Computed values

Within r2SCAN, Sc2Mg2Cu (I4/mmm) is found to have a G of 35 GPa and an elastic modulus of 86 GPa.

Rb16Li7CuAl8H48 (C2/m) was studied in r2SCANh, where its formation energy from the elements equals -0.35 eV atom⁻¹.

HfZr3N4 (P-3m1) was studied in r2SCAN, where its G equals 182 GPa and its elastic modulus equals 442 GPa.

Within r2SCAN+rVV10, the Ag2CuPTe4 (123) surface (I-4) is found to have an E_surf of 0.43 J m⁻².

Within r2SCAN, GaSi31O64 (C2) is found to have a formation energy from the elements of -2.95 eV atom⁻¹.

the Cs2InCl5 (100) surface (P4/mmm) was studied in the study of adsorption in HSE06+D4 (starting from r2SCAN+rVV10's structures), where its energy of adsorption of CO from the D4-corrected HSE06 hybrid functional equals -0.20 eV.

the Ti3Ta2MoB4 (001) surface (Amm2) was studied in r2SCAN, where its r2SCAN energy change on adsorption of H2O without dissociation equals -1.48 eV.

Within r2SCAN+rVV10, Sr2IrSi (R3m) is found to have a mass per unit volume of 5.30 g/cc, a decomposition energy (negative if stable) of 17 meV/atom, an atomisation energy per atom of 4.66 eV atom⁻¹ and a DOS(E_F) of 0.81 per eV per atom.